First-principles data

crystal  space group  system  method  result  experiment
ZnAgSc4  P4/mmm, tetragonal  -  HSE  theoretical bandgap energy 0.00 eV  -
ordered MgGeAs0.5P1.5  C2, monoclinic  -  MACE-MPA-0 (machine-learned potential)  volume per atom 23.0 A^3/atom  -
Ta3RuN4  P-6m2  -  r²SCAN  electronic density of states near the Fermi level (within about 0.2 eV) 0.459 states/eV per atom  -
ordered YSc0.5Ga0.5N2  Pmmm, orthorhombic  -  r²SCAN+SOC  harmonic mean of the directional hole effective masses 0.351 m0  -
AgBSe2  C2/m, monoclinic  -  r²SCAN  heat of formation -0.12 eV atom⁻¹  -
YInSc2N4  P2/m, monoclinic  -  r²SCAN  theoretical bandgap energy 1.21 eV  -
WF3  C2/m, monoclinic  (001) biaxial strain, ε = +2.4%  r²SCAN+rVV10  energy relative to the unstrained structure 14.40 meV/atom; mean biaxial stress (tension positive) 7.886 GPa  -
Al4PAs3  Amm2  -  GGA-PBEsol  electron effective mass 0.30 m0  -
TiCdLi2O4  I-4, tetragonal  -  GGA-PBEsol  electron effective mass 0.65 m0  -
MgCsI3  P63/mmc, hexagonal  -  HSE  theoretical minimum direct band gap 4.122 eV  band gap 4.8 eV (CsNiCl3 type, approximate value)
HgLiCsF6  P312, trigonal  -  HSE  volume per atom 19.1 A^3/atom  -
AuIrMoV  Pmmm, orthorhombic  -  HSEsol  volume per atom 14.3 A^3/atom  -